First-principles data

When triclinic Br1 Cl4 Li1 (space group P-1, #2) is calculated with r2SCAN+rVV10, the hole mass (at 6° from c) is 3.0 m_e and the hole mass (at 12° from b) is 12 m_e.

When orthorhombic Br1 Cl3 Cs1 Re1 (space group Ama2, #40) is calculated with r2SCAN+rVV10, the hole mass (along a) is 24 m_e.

When triclinic Ag2 Br8 Np1 Sr1 (space group P-1, #2) is calculated with r2SCAN+rVV10, the hole mass (at 5° from c) is 1.8 m_e, the hole mass (at 12° from [1−10]) is 4.4 m_e and the hole mass (at 16° from [110]) is 14 m_e.

When TaC2H6TeCl5 (space group Cmc21) is calculated with r2SCAN+rVV10, the hole mass (along b) is 0.96 m_e and the hole mass (along a) is 2.0 m_e.